First-principles data

orthorhombic Ir2W in No. 63 by r2SCAN → formation energy -0.3 eV per atom
tetragonal Al2CdSiSb4 in No. 121 by G0W0 with spin-orbit coupling → calculated band gap 1.4 eV
triclinic Sn4B2O11 in No. 2 by the study of doping limits (r²SCAN, against HSE06's band edges) → n-type doping limit below the conduction-band bottom -1.77 eV, p-type doping limit above the valence-band top 1.56 eV
hexagonal GaPt2Er in No. 194 by r2SCAN (remark: 4f moments left out) → net magnetic moment 0.0 μB per atom
pyrochlore neodymium hafnate by r2SCAN → electronic permittivity by r2SCAN 4.28
tetragonal OsScLaBaSiO3(001) in No. 129 by r2SCAN → work function 0.9 eV
rhombohedral AlInBr6 in No. 146 by r²SCAN+rVV10 → shear modulus 10 GPa, Young's modulus 26 GPa
tetragonal Al3CuAs2Se2 in No. 115 by r2SCAN → net magnetic moment 0.0 μB per atom
triclinic Y3La5O12 in No. 1 by HSE06 → volume 17 Å³ per atom
cubic ReTa3 in No. 225 by PBEsol → bulk modulus 254 GPa
tetragonal IrOsZr2Sb2(201) in No. 115 by r2SCAN → surface energy 1.6 J/m²
rhombohedral BeBa3O4 in No. 167 by r2SCAN → density 5.72 g/cm³, energy above competing phases -18 meV/atom, cohesive energy 5.52 eV/atom
cubic V3Hf2CsO12 in No. 198 by r2SCAN → density 4.46 g/cm³, energy above competing phases -26 meV/atom, cohesive energy 6.41 eV/atom
cubic AlNbRh2 in No. 225 by r2SCAN → volume 15 Å³ per atom
tetragonal Ni12Ge3Te2 in No. 107 by r²SCAN+rVV10 → volume 13 Å³ per atom
cubic ZnRhNbMg in No. 216 by r2SCAN → bulk modulus 153 GPa
Zr3Ge2O10 in I41/a by HSE06 → calculated least direct gap 5.65 eV
Nb2In2C in P-3m1 by r²SCAN+rVV10 → formation energy -0.3 eV per atom
orthorhombic Nb12TaNaO33 in No. 38 by r2SCAN (remark: with most of the surface rearranged) → share of the equilibrium shape on its main form of face 77 %
Ti2GeO6 in P42/mnm by HSE06 → calculated band gap 3.0 eV
cubic Pr2Ge2O7 in No. 227 by r2SCAN → shear modulus 102 GPa, Young's modulus 262 GPa
monoclinic InSc15Fe7PbS32 in No. 8 by r2SCAN → density 3.38 g/cm³, energy above competing phases 40 meV/atom, cohesive energy 5.07 eV/atom
monoclinic HgCu2SiSe3S in No. 8 by r2SCAN → net magnetic moment 0.0 μB per atom
monoclinic silver bismuth disulfide in No. 15 by r2SCAN → electronic permittivity by r2SCAN 13.66
monoclinic Hg2Mg10B18O39 in No. 8 by r2SCAN → calculated band gap 3.7 eV
triclinic Ga5V4O16(PO4)·H2O in No. 1 by r2SCAN → electronic permittivity by r2SCAN 2.80
Co2MnSn in Fm-3m by r2SCAN → net magnetic moment 1.3 μB per atom [measured: saturation moment per atom = 1.25 μB (L2_1 Heusler, magnetic measurements)]
tetragonal NaMn5Al4Si5O24As in No. 120 by r²SCAN+U → formation energy -2.8 eV per atom
monoclinic SnTi2SeS4(100) in No. 14 by r²SCAN+rVV10 → work function 5.8 eV
beta-vanadium oxyphosphate by r2SCAN → net magnetic moment 0.0 μB per atom
3C-silicon carbide(100) by r²SCAN+rVV10 (remark: may be polar) → surface energy 3.8 J/m² [measured: SiC (phase not stated): mean surface energy = 2.8 J/m² (ceramic)]
orthorhombic Al2BeB2 in No. 65 by r2SCAN → bulk modulus 157 GPa